Calculated properties

formula & system & functional & remark & result \\
\hline
bare Si(100), with buckled dimers (p(2×2)) & surface Si atom (bonded to 3 Si, and to Co of the adsorbate; 0.3 Å below the adsorbate-free surface's top heavy atom) beside intact adsorbed Co(CO)3(NO), coverage 0.85 per nm² & r2SCAN+rVV10 & - & smallest bonded Si–Si distance 2.33 angstrom; max. Si-Si bond distance 2.37 angstrom; d(Si–Co_ads) 2.42 angstrom \\
bare C54-TiSi2(001) & surface Si atom (bonded to 2 Si and 4 Ti, and to C of the adsorbate; level with the adsorbate-free surface's top heavy atom) beside intact adsorbed acetic acid, coverage 0.64 per nm² & r2SCAN+rVV10 & the thin slab distorts; the surface is metastable, as it has a lower form & smallest bonded Si–Si distance 2.51 angstrom; max. Si-Si bond distance 2.53 angstrom; length of the shortest silicon–titanium bond 2.62 angstrom; longest Si-Ti bond distance 2.92 angstrom; d(Si–C_ads) 1.98 angstrom \\
bare Si0.5Ge0.5(100), with buckled dimers (p(2×2)) & surface Si atom (bonded to 2 Si and Ge, and to O of the adsorbate; 0.7 Å below the adsorbate-free surface's top heavy atom) beside intact adsorbed acetic acid, coverage 0.82 per nm² & r2SCAN+rVV10 & one random arrangement of the alloy & smallest bonded Si–Si distance 2.35 angstrom; max. Si-Si bond distance 2.36 angstrom; silicon–germanium bond length 2.50 angstrom; d(Si–O_ads) 1.81 angstrom \\